| crystal | symmetry | system | functional | remark | magnetic moment per atom [μ_B/atom] |
|---|---|---|---|---|---|
| LiCoF4 | P21/c, no. 14 | spins ferromagnetic | PBE+U | - | 0.67 |
| Cu2MnPtS4 | I-42m | - | DFT (PBEsol) | - | 0.20 |
| Co3Fe | Pm-3m, no. 221 | on the lattice of Pt3Fe | PW91 | - | 2.06 |
| NiPS3 | C2/m, no. 12 | +1% uniaxial strain along [100] | PBE+D3(BJ) | not the ground state | 0.39 |
| Ca2Ni2SiO7 | P-421m | - | DFT (r2SCAN) | - | 0.00 |
| WMoCo2Al4 | Pmm2, no. 25 | - | WC | not the ground state | 0.12 |
| Sr3ZrRhO7 | I4mm | - | DFT (PBEsol) | - | 0.09 |
| Ru3Co2Cu | Pm, no. 6 | -1% uniaxial strain along [010] | DFT (PBE) | - | 0.46 |